With PBE, we obtain for SnSi3C4 [P-43m] a HV (empirical estimate) of 22.03 GPa, a longitudinal wave speed cL in a polycrystal of 9.300 km s⁻¹, an isotropic aggregate VS of 5.752 km s⁻¹ and a Debye temperature ΘD from the average sound velocity of 829.1 K.
Calculations on L10 CoPt(110) surface [P4/mmm] (d_slab = 9.4 Å) with PBEsol yield a surface energy γ of 2.59 J m⁻².
Calculations on matlockite-type BaFCl(100) surface [P4/nmm] (d_slab = 8.9 Å) with PBE yield an electron affinity (EA) of 1.26 eV.
With MS2, we obtain for a slab model of the (110) surface of GaN (gallium mononitride) (~11 Å thick) a calculated bandgap energy of 1.74 eV.
With SevenNet-l3i5 (machine-learned potential), we obtain for a neutral oxygen-site vacancy (V_{O}) (next to 2 Zr) in Ba2ZrHfO6 [P4/mmm] (30-atom simulation cell, with respect to the elemental phases) a formation energy of 6.43 eV.
Calculations on Sc4AlN5 [C2/m] with PBE (remark: doubtful: the gap is so narrow that the bands may be inverted) yield a direction-averaged hole mass mh (harmonic mean) of 0.389 m_e.
With PBEsol, we obtain for GaAlN2 [Cm] an a of 16.34 Å, a cell length b of 3.146 Å and a c of 5.094 Å.
Calculations on Sc substituting for Nb in Nb2CP [P63/mmc] (1 in 16) with PBEsol yield an average DOS within approximately ±0.4 eV of the Fermi level of 0.308 states/eV per atom.
Calculations on PtRu3Ni2Si3 [Amm2] with MACE-MPA-0 (machine-learned potential) yield a ΔEf of -0.50 eV per atom.
Calculations on stage-1 LiC6 with PBEsol yield an a of 4.310 Å, a c of 3.657 Å, a density of 2.230 g/cc, a mean nearest-neighbor separation of 1.561 Å and a minimum nearest-neighbour distance of 1.434 Å. In experiments on LiC6 (P6/mmm), a = 4.305, c = 3.706 Å (first-stage graphite intercalation compound).
Calculations on a two-dimensional crystal of 1T-hafnium(IV) sulfide [P-3m1] (1 monolayer) with PBE0@PBE yield an electron affinity (EA) of 4.44 eV.
With GLLB-SC, we obtain for TiSi3C4 [P3m1] (remark: doubtful) a direction-averaged hole mass mh (harmonic mean) of 0.895 m_e.